DFT results

r2SCAN run on TaRhP [Pnma] finished: cell volume per atom = 14.1 Å³ per atom
r2SCAN run on Nb15OsB16 [Cmm2] finished: cell volume per atom = 11.3 Å³ per atom
r2SCAN run on Ni2HfSi [Pnma] finished: cell volume per atom = 13.4 Å³ per atom
HSE06 run on ErVO3 [Pnma] finished: cell volume per atom = 11.0 Å³ per atom